Computed values

At the rev-vdW-DF2 level, B2NAs (space group P-6m2) shows a formation enthalpy of 0.68 eV/atom. According to PBE, Sn2SbI (space group P3m1) (remark: doubtful: the gap is so narrow that the bands may be crossed or inverted) has a calculated band gap E_g of 0.11 eV.